According to r²SCAN, a Ga atom (bonded to 4 O; to 5 O without the defect; 3.11 Å from the defect) at interstitial H (charge -1; as a hydroxyl; nearest metals Ga at 2.4 Å, Zn at 2.5 Å, Zn at 2.5 Å, Zn at 2.9 Å and Ga at 3.1 Å) in InGaZnO4 (amorphous, low density, 5.53 g/cm³) (remark: such values missed their lab check; a learned potential made the glass; it may ionize in a larger cell; metals trap two of the electrons, and in HSE06 such forms are almost never as stable as charge +1; includes a lasting rearrangement of the glass) has a quadrupole coupling C_Q of ⁷¹Ga of 12.8 MHz and a field-gradient asymmetry η of 0.43.